Computed values

[PBEsol on r2SCAN geometries] Be substituting for Ta in amorphous Ta39Al14N47, mean of the per-site values (remark: not checked against measurements; a learned potential made the glass; only 2 sites gave a value; sites were chosen for an easy hop of the host's atom): barrier to hop into a neighbouring Ta vacancy = 0.32 eV
[r2SCAN] amorphous InGaZnO_x (In/Ga/Zn molar ratio 2/1/3), In atom (neighbours O at 2.07, 2.20, 2.25 and 2.36 Å; H at 1.76 Å; nearest metal In at 3.29 Å; 1.76 Å from the defect) at an O vacancy holding two H (charge 0; as two H on metals; the missing O was bonded to 3 In and 1 Zn; nearest metals In at 2.0 Å, Zn at 2.3 Å, In at 2.5 Å, In at 2.5 Å and Zn at 2.6 Å) (remark: such values missed their lab check, which had only other elements; a learned potential made the glass): quadrupole coupling C_Q of ¹¹⁵In = -459 MHz, field-gradient asymmetry η = 0.07
[LDA on r2SCAN+rVV10 geometries] Pca2_1 Hf0.5Zr0.5O2(001) ferroelectric capacitor with Si-terminated CoSi2(001) electrodes under short-circuit boundary conditions, 8 cation planes thick, ordered alloy, fluorite-type CoSi2 strained to fit the film, abrupt single-domain model, polarization counted from cubic fluorite, with 1/2 N added for each outermost cation at its top interface, polarized toward the top interface (remark: not checked against measurements; the electrode is strained by up to 5.1%): shift of the top interface's electron barrier from the stoichiometric interface's = -0.48 eV
[LDA on PBEsol geometries] NiSi2 [Fm-3m], randomly placed Al atoms on Si sites, 5.8 per 100 lattice sites, or 9% of the Si sites: density of states at the Fermi level = 0.27 states/(eV atom)
[r2SCAN] monoclinic zirconium oxide [P21/c], defect pair of Nb on the Zr site and Sc on the Zr site, minimum-energy configuration at every charge state (remark: not checked against measurements): transition level above valence band (0/-1) = 3.43 eV, pressure coefficient of the transition level's height above the valence band (0/-1) = 21 meV/GPa, pressure coefficient of the transition level's depth below the conduction band (0/-1) = -21 meV/GPa
[r2SCAN+rVV10] β-phase Si3N4(0001) with 6.0 OH and 6.0 NH per nm² and 5.3 HCl per nm² adsorbed on it, surface unit cell of 1.50 nm² (remark: a rebuilt layer, which a real surface needn't reach; the starting surface has a lower form): mean Bader charge (added Cl held by hydrogen bonds alone) = -0.72 e
[PW6B95-D3(BJ)//ωB97X-D3(BJ)] vapor-phase conversion of NiCl2 into NiH(GeH3)Cl2 via GeH4 oxidative addition (remark: the same calculation in ωB97M-V missed its lab check on transition metals' reaction enthalpies; spin-contaminated; a species has a lower, rearranged form): reaction enthalpy at 298 K = 144.7 kJ/mol
[HSE06 ΔSCF on r2SCAN+rVV10 geometries] pristine MgO (100) facet, C atom (in a molecule with no bond to the surface; bonded to 2 H and 2 C; one of 2 alike) of intact adsorbed Ru(EtCp)2, θ = 0.71 nm⁻² (remark: its lab check passed, but had no case like this): core-level C 1s binding energy (from the vacuum level of the adsorbate-free surface, calibrated to one measured line) = 289.88 eV
[r2SCAN+rVV10] α-cristobalite SiO2(101) surface with 4.9 single silanol groups per nm², band of the antisymmetric C-H stretch of CH3 bonded to N (the higher in wavenumber of 2 such; 5 modes per cell) at the reacting site after the step O-H* + Mo(NMe2)4 → O-Mo(NMe2)3* + HNMe2, 1.6 nm² supercell (remark: the product may have lower forms): mean length of the stretching bonds = 1.092 Å, Cartesian force constant between the bond's two atoms (along the bond) = 30.0 eV/Å²
[DD-PBE0 on HSE06 geometries] cubic Y2O3 [Ia-3], Ni on Y's site, charge -2, spin 1/2, on the Y site with 6 O at a mean 2.28 Å, about C1 symmetry, nucleus: Y with 6 O at 2.21 to 2.35 Å, 3.21 Å from the atom with the most spin: net spin on the atom (in its Voronoi cell) = -0.013 electrons
[PBEsol on HSE06 geometries] rutile (titania), Cr on the Ti site, charge -1, spin 3/2, about D2h symmetry, nucleus: Ti with 6 O at 1.93 to 2.02 Å, 3.54 Å from the atom with the most spin, mean of 4 alike: net spin on the atom (in its Voronoi cell) = 0.022 electrons
[HSE06] ordered Hf0.5Zr0.5O2 [Pc], defect pair of F on the O site and Y on the Zr site, polar orthorhombic phase, Hf and Zr in alternate (001) planes, charge +1, spin 1/2, on the O site with 1 Hf and 2 Zr at a mean 2.11 Å, about C1 symmetry, nucleus: Hf with 7 O at 2.04 to 2.22 Å, 2.17 Å from the atom with the most spin (remark: a lower, rearranged state exists): net spin on the atom (in its Voronoi cell) = -0.018 electrons, net s spin on the atom (in its PAW sphere) = -0.001 electrons, net p spin on the atom (in its PAW sphere) = -0.001 electrons, net d spin on the atom (in its PAW sphere) = -0.018 electrons